DFT results

crystal & system & theory & remark & result \\
\hline
a-GaZnO (Ga:Zn = 1:2) & O atom (of a hydroxyl; neighbours Zn at 1.97 Å (which has 4 O), Zn at 2.01 Å (5 O), Zn at 2.05 Å (4 O); H at 0.980 Å; 0.98 Å from the defect) at interstitial H (charge +1; as a hydroxyl; nearest metals Zn at 2.3 Å, Zn at 2.4 Å, Ga at 2.5 Å, Zn at 2.5 Å and Zn at 2.6 Å), 1 eV line broadening, absolute energy scale set by the measured peak of ZnO & r2SCAN with a full core hole & such values missed their lab check; a learned potential made the glass & O K-edge absorption onset at a cross section of 0.25 Mb 534.28 eV; E$_{centroid}$ (O K-edge XAS, 528–548 eV) 539.53 eV; O K-edge XAS peak position (1st of 2 peaks) 536.8 eV; energy of the 2nd of 2 maxima in the oxygen K-edge X-ray absorption spectrum 543.9 eV \\
amorphous Ga-Zn oxide (Ga:Zn = 2:1) & O atom (neighbours Ga at 1.79 Å (which has 4 O), Zn at 1.90 Å (4 O), Ga at 1.96 Å (5 O)), defect-free, quenched sample 1, 1 eV broadening, energy scale calibrated to ZnO's measured peak & r2SCAN with a full core hole & such values missed their lab check; a learned potential made the glass & O K-edge absorption onset at a cross section of 0.25 Mb 532.35 eV; E$_{centroid}$ (O K-edge XAS, 528–548 eV) 539.21 eV; O K-edge XAS peak position (1st of 4 peaks) 534.0 eV; energy of the 2nd of 4 maxima in the oxygen K-edge X-ray absorption spectrum 537.5 eV; E$_{peak}$ (O K-edge absorption, peak 3 of 4) 539.2 eV; 4th peak energy in O K-XANES (of 4 peaks) 543.9 eV \\
amorphous In-Ga-Zn oxide (In:Ga:Zn = 2:3:1) & O atom (neighbours Zn at 1.92 Å (which has 4 O), Ga at 1.92 Å (4 O), Ga at 1.97 Å (5 O), In at 2.28 Å (6 O)), defect-free, quenched sample 6, 1 eV broadening, energy scale calibrated to ZnO's measured peak & r2SCAN with a full core hole & such values missed their lab check; a learned potential made the glass & O K-edge absorption onset at a cross section of 0.25 Mb 533.07 eV; E$_{centroid}$ (O K-edge XAS, 528–548 eV) 538.77 eV; O K-edge XAS peak position (1st of 2 peaks) 534.9 eV; energy of the 2nd of 2 maxima in the oxygen K-edge X-ray absorption spectrum 539.7 eV \\
non-crystalline In–Ga–Zn oxide with [In]:[Ga]:[Zn] = 3:2:1 & O atom (neighbours In at 2.02 Å (which has 4 O), In at 2.09 Å (5 O), In at 2.16 Å (5 O); 2.61 Å from the defect) at an O vacancy (charge 0; the missing O was bonded to 1 In, 1 Ga and 1 Zn; nearest metals Zn at 1.6 Å, Ga at 1.6 Å, In at 2.2 Å, Ga at 3.2 Å and Ga at 3.7 Å), 1 eV line broadening, absolute energy scale set by the measured peak of ZnO & r2SCAN with a full core hole & such values missed their lab check; a learned potential made the glass & O K-edge absorption onset at a cross section of 0.25 Mb 531.06 eV; E$_{centroid}$ (O K-edge XAS, 528–548 eV) 538.22 eV; O K-edge XAS peak position (1st of 2 peaks) 532.2 eV; energy of the 2nd of 2 maxima in the oxygen K-edge X-ray absorption spectrum 538.4 eV \\
non-crystalline In–Ga–Zn oxide with [In]:[Ga]:[Zn] = 2:1:1 & O atom (neighbours Ga at 1.92 Å (which has 4 O), In at 2.11 Å (5 O), In at 2.17 Å (5 O), In at 2.27 Å (6 O)), quenched, defect-free, sample ID 5, 1 eV broadening applied, energy calibrant: measured ZnO peak & LAK with a full core hole on r2SCAN geometries & such values missed their lab check; a learned potential made the glass & O K-edge absorption onset at a cross section of 0.25 Mb 531.95 eV; E$_{centroid}$ (O K-edge XAS, 528–548 eV) 538.45 eV; O K-edge XAS peak position (1st of 2 peaks) 533.8 eV; energy of the 2nd of 2 maxima in the oxygen K-edge X-ray absorption spectrum 538.6 eV \\
non-crystalline In–Ga–Zn oxide with [In]:[Ga]:[Zn] = 1:3:6 & O atom (neighbours Ga at 1.82 Å (which has 4 O), Ga at 1.95 Å (5 O), In at 2.12 Å (6 O)), quenched, defect-free, sample ID 6, 1 eV broadening applied, energy calibrant: measured ZnO peak & r2SCAN with half a core hole & such values missed their lab check; a learned potential made the glass & O K-edge absorption onset at a cross section of 0.25 Mb 532.46 eV; E$_{centroid}$ (O K-edge XAS, 528–548 eV) 539.11 eV; O K-edge XAS peak position (1st of 3 peaks) 535.1 eV; energy of the 2nd of 3 maxima in the oxygen K-edge X-ray absorption spectrum 539.7 eV; E$_{peak}$ (O K-edge absorption, peak 3 of 3) 543.3 eV \\
non-crystalline In–Ga–Zn oxide with [In]:[Ga]:[Zn] = 1:3:2 & O atom (neighbours Ga at 1.81 Å (which has 4 O), Zn at 1.95 Å (4 O), In at 2.11 Å (5 O)), quenched, defect-free, sample ID 7, 1 eV broadening applied, energy calibrant: measured ZnO peak & r2SCAN with half a core hole & such values missed their lab check; a learned potential made the glass & O K-edge absorption onset at a cross section of 0.25 Mb 531.98 eV; E$_{centroid}$ (O K-edge XAS, 528–548 eV) 538.89 eV; O K-edge XAS peak position (1st of 3 peaks) 533.8 eV; energy of the 2nd of 3 maxima in the oxygen K-edge X-ray absorption spectrum 538.3 eV; E$_{peak}$ (O K-edge absorption, peak 3 of 3) 541.8 eV \\
amorphous InGaZnO$_{4}$ quenched at 3 K/ps & O atom (neighbours Ga at 1.84 Å (which has 4 O), Zn at 1.95 Å (4 O), In at 2.12 Å (5 O)), quenched, defect-free, sample ID 7, 1 eV broadening applied, energy calibrant: measured ZnO peak & LAK with a full core hole on r2SCAN geometries & such values missed their lab check; a learned potential made the glass & O K-edge absorption onset at a cross section of 0.25 Mb 531.76 eV; E$_{centroid}$ (O K-edge XAS, 528–548 eV) 538.59 eV; O K-edge XAS peak position (1st of 2 peaks) 535.6 eV; energy of the 2nd of 2 maxima in the oxygen K-edge X-ray absorption spectrum 537.9 eV \\